wurtzite AlN with Y on 8.33% of the cation sites, (0001) film at +2% biaxial strain, one quasi-random Al44Y4N48 cell, uniform polarization reversal through the layered hexagonal structure / r²SCAN+rVV10 / ferroelectric polarization P$_{s}$ along c, half of the total reversal 2P_s: 116.9 μC cm⁻² / mean anion shift relative to the cation sublattice: 1.076 angstrom / effective charge of an anion over its travel: -3.03 e